Simulation summary

Crystal, Space group, Method, Result
P3TeO9, "Cc, No. 9", r²SCAN, effective mass of electrons 22.00 m_0
ScCuOS, "R-3m, No. 166", r²SCAN, compression modulus 133 GPa
SrAu2F8, I422, r²SCAN, avg. Bader charge (Sr) 1.76 e; avg. Bader charge (Au) 1.56 e; avg. Bader charge (F) -0.61 e
RbKTl2I4, P2/m, r2SCAN+rVV10, K quadrupolar coupling constant CQ (absolute value) 0.283 MHz; highest ν_NQR(K) 0.151 MHz
skutterudite Pt4CeGe12, -, r²SCAN, enthalpy of formation -0.40 eV atom⁻¹
Sb2OF8, "P2/c, No. 13", r2SCAN+rVV10, splitting of the top two valence bands 0.00 eV
Zn2Tl3Cl2F5, "I4/mmm, No. 139", HSE, calculated Eg^dir 4.03 eV; calculated electronic band gap Eg with SOC included 3.54 eV; calculated lowest direct bandgap including spin-orbit interaction 3.83 eV
C7H2BrCl2N, "P21/c, No. 14", r2SCAN+rVV10, splitting of the top two valence bands 0.00 eV
MgLi4Br6, "Cc, No. 9", r2SCAN+rVV10, magnesium electric field gradient (Vzz) 0.69 ×10²¹ V/m²; Mg quadrupolar asymmetry parameter ηQ 0.19; Mg quadrupolar coupling constant CQ (absolute value) 3.30 MHz; highest ν_NQR(Mg) 0.982 MHz
Nb2Ta4Ti5, "P-1, No. 2", r²SCAN, partial DOS of Ti 3d states at EF per eV and Ti atom 1.38; partial DOS of Ta 5d states at EF per eV and Ta atom 1.02; partial DOS of Nb 4d states at EF per eV and Nb atom 1.08
Nd3Cu4Ge4, Immm, r²SCAN, real part ε1 of the complex permittivity for 633 nm light 6.3; Im(ε) at 633 nm 16
HfI3, "P63/mcm, No. 193", r2SCAN+rVV10, "abs. cross section per particle volume (small sphere in water, 400–700 nm) 1.3 μm²/μm³; abs. cross section per particle volume (small sphere in water, 700–1350 nm) 11 μm²/μm³"
In5AgTe4Se4, "P-42m, No. 111", r2SCAN+rVV10 shifted to the HSE06 gap, refractive index in the long-wavelength limit 2.90; high-frequency dielectric constant ε∞ 8.39; refractive index at 589 nm 3.23; long-wavelength refractive-index anisotropy 0.035; Δn(589 nm) 0.181; direct-transition absorption onset at α = 1 × 10⁴ cm⁻¹ 0.94 eV
BiAl2As, "I-42d, No. 122", r2SCAN+rVV10, enthalpy of formation -0.26 eV atom⁻¹
AlScLa2O6, "P21/c, No. 14", r²SCAN, effective mass of electrons 4.30 m_0
BiRhSb, "P21/c, No. 14", r²SCAN, volume per atom 23.5 Å³ per atom